DFT results

| Crystal | Symmetry | System | measured | Method | Calculated band gap [eV] |
|---|---|---|---|---|---|
| Au4LaKO8 | I-4, #82 | +2% isotropic strain within the (001) plane | - | BLYP+D3(BJ) | 1.59 |
| ScTlSe2 | R-3m | -3.6% uniaxial strain along [0001] | - | revPBE | 0.22 |
| In2O3 | P3121, #152 | - | In2O3 (cubic, Ia-3): band gap = 2.6 eV (indirect, forbidden) | HSE06@PBE | 1.51 |
| SnO2 | I4/m | -0.8% uniaxial strain along [001] | unstrained SnO2 (rutile, P42/mnm): band gap = 3.5 eV | vdW-DF-cx | 1.57 |
| GaAlN2 | P3m1 | -1.6% biaxial strain in the (10-10) plane | - | GLLB-SC | 4.31 |
| CoMo2 | Fm-3m, #225 | pressure: 5 GPa | - | PBEsol | 0.00 |
| Mo2N | R-3m, #166 | strained +3.38% in shear between [0001] and [1-100] | unstrained Mo2N (phase not stated): band gap = 0 eV (a metal, no gap) | RPBE | 0.00 |
| ordered Ge0.25Sn0.75 | P2/m, #10 | - | - | optB88-vdW | 0.00 |
| Zr2PbCaO6 | I-42m, #121 | - | - | HSEsol | 4.41 |
| Sc3La4LuSi4 | C2/m, #12 | -1% uniaxial deformation along [001] | - | PBE | 0.00 |
| B2NAs | Pmm2, #25 | using the B2NP cell parameters | - | optB88-vdW | 0.00 |
| CsCl-type RuNb | - | - | - | PBE+rVV10L | 0.00 |
| KScHf2O6 | Amm2 | - | - | PBEsol | 3.53 |
| ice VIII (H2O) | - | - | H2O (ice, P63/mmc): optical gap = 7.4 eV (ultraviolet absorption edge) | HSE06@PBE | 7.28 |
| SrHfO3 | R3m | on the lattice of SrTiO3 | unstrained SrHfO3 (cubic perovskite, Pm-3m): band gap = 6.1 eV | HSE06 | 5.63 |
| Ga2B2N3As | Pmm2 | at 6 GPa | - | HSE06@PBE | 1.80 |
| ordered Cs0.5Rb0.5BiF4 | P2/m, #10 | - | - | LDA | 4.47 |
| ordered Mg0.75Zn0.25O | Pm-3m, #221 | +2.4% uniaxial deformation along [111] | - | HSE06@PBE | 4.08 |
| alpha-BeCl2 | Ibam | - | - | HSE06@PBE | 7.93 |
| ordered Si2.5Ge0.5C2 | Imm2, #44 | - | - | rev-vdW-DF2 | 0.00 |
| w-AlN | - | - | band gap = 6.2 eV (2H, 300 K) | GW (G0W0@PBE) | 5.78 |
| ordered Al0.75In0.25P | P-43m, #215 | +1% uniaxial deformation along [001], cell otherwise fixed | - | B3LYP | 3.02 |
| WTaS4 | - | two-dimensional crystal, uniaxially strained by +4.5% along a shortest lattice vector | - | PW91 | 0.00 |
| GeSb2Se4 | - | sheet | - | r2SCAN | 0.28 |